pyroxene SrCoGe2O6 / HSE / net spin moment: 0.0 μ_B/atom